At the HSE12s level, Co4Ga3Ge in P4/mmm (-0.5% uniaxial strain along [110]) shows an electronic density of states near the Fermi level (within about 0.2 eV) of 0.351 states/eV per atom, a DOS spin polarization near EF of -41.44 %, a maximum atom-resolved spin moment of 2.004 μB, a ΔE vs. the undeformed cell of -0.279 meV per atom and an applied uniaxial stress (σ > 0 for tension) of -0.035 GPa.
According to DFT-PBEsol, orthorhombic ordered Al0.5In0.5P0.25As0.25Sb0.5 in Fmm2 has a computed lowest direct bandgap of 0.254 eV.
At the DFT (LDA) level, orthorhombic InPdSc in Cmcm shows an electronic density of states near the Fermi level (within about 0.2 eV) of 0.495 states/eV per atom.
According to TM, trigonal Al3NPAs in P3m1 has an E_form of -0.45 eV atom⁻¹.
According to LAK, orthorhombic scandium(III) selenide (Sc2Se3) in Immm (ε_[010] = +0.5%, uniaxial) has a ΔE vs. the undeformed cell of 0.184 meV per atom and an applied uniaxial stress (σ > 0 for tension) of 0.647 GPa.
At the DFT-PBEsol level, orthorhombic lutetium niobate (LuNbO4) in Cmc21 shows an effective mass of electrons of 1.49 m0.
At the DFT (r2SCAN) level, monoclinic Na2TeSOF4 in Cm shows a static εr of 6.6.
According to PET-OMAD-S (machine-learned potential), tetragonal ordered Ga0.25Al0.75N in I-42m has a volume of 10.7 Å^3/atom.
According to DFT (r2SCAN), tetragonal ZnCu3Ag2 in P4/mmm has a frequency of the lowest Γ-point optical mode (negative values denote imaginary frequencies) of 77.23 1/cm.
At the r²SCAN+rVV10 level, antiperovskite Mn3PtN in Pm-3m (remark: not the ground state) shows an electronic density of states near the Fermi level (within about 0.2 eV) of 0.448 states/eV per atom, a DOS spin polarization near EF of -36.32 % and a maximum atom-resolved spin moment of 3.372 μB.
According to optB86b-vdW, Ir4Sn3Pb5 in P-43m has an E_form of 0.01 eV atom⁻¹.
At the DFT-PBEsol level, orthorhombic Ga2STe2 in Imm2 (at a pressure of 2 GPa) (remark: doubtful) shows a static εr of 13.9.